Task: estimate the PW91 result for the (11-20) surface of GeSi5 in P3m1 (3.9 Å film, hydrogen-capped).
Answer: ionisation energy 5.15 eV

Task: estimate the r²SCAN result for BaIP(010) surface in Cc (thickness t = 12.7 Å) (remark: doubtful: the cells may differ in a second way, such as a distortion that only some of them made, so their differences needn't come from the stated change).
Answer: ionisation energy 3.97 eV

Task: estimate the r²SCAN+D3(BJ) result for a sheet of Janus SnSSe in P3m1 (2 layers) (remark: doubtful).
Answer: ionisation energy 6.65 eV

Q: What does HSEsol give for a sheet of HfTeS?
A: The ionisation energy is 5.58 eV.

Task: estimate the GGA-PBEsol result for P4Sr3(010) surface in Fdd2 (thickness t = 12.9 Å).
Answer: ionisation energy 3.32 eV

Q: What does HSE06@PBE give for the (001) face of altaite (PbTe) (thickness t = 13.1 Å)?
A: The ionisation energy is 4.90 eV.
Experiment gives PbTe (Fm-3m) an ionisation energy of 5 eV (sum of gap and electron affinity).

Task: estimate the PBE+D3(BJ) result for a 2D sheet of ordered SnS1.25Se0.75 in Pm (1L) (remark: doubtful).
Answer: ionisation energy 6.10 eV

Q: What does GGA-PBEsol give for Li3PS4(100) surface in I-42m (thickness t = 5.5 Å)?
A: The ionisation energy is 5.70 eV.